BiKSe₂ (C2/c, monoclinic)
functional: r2SCAN+rVV10
shear modulus: 18 GPa
Young's modulus (Y): 42 GPa

Nb₂BaO₄ (P6₃/mmc, hexagonal)
functional: r2SCAN
atomic volume: 14.4 Å³ per atom